Computed values

compound	case	theory	remark	shortest nonbonded distance from adsorbate Al to surface Cl [Å]
AlMe3 adsorbed on Ge(111), with one Cl on each top Ge atom	coverage 0.80 per nm², intact	r2SCAN+rVV10	-	3.69
AlMe3 adsorbed on Si(111), with one Cl on each top Si atom	coverage 0.87 per nm², intact	r2SCAN+rVV10	at best metastable, as a reacted form is lower in r2SCAN+rVV10	3.60